InGaZnO₄ (amorphous), O atom (neighbours Ga at 2.00 Å (which has 6 O), In at 2.17 Å (4 O), In at 2.21 Å (5 O), Ga at 2.23 Å (4 O); 2.57 Å from the defect) at an O vacancy holding one H (charge +1; as H on metal; the missing O was bonded to 2 In and 1 Ga; nearest metals Ga at 1.9 Å, In at 2.1 Å, In at 2.7 Å, In at 3.5 Å and In at 3.6 Å) / HSE06 ΔSCF on r2SCAN geometries (remark: not checked against measurements; a learned potential made the glass; without the cell's charged background, about 0.2 eV higher per unit of positive charge) / core-level O 1s binding-energy shift (relative to its element's mean in the defect-free film): -0.51 eV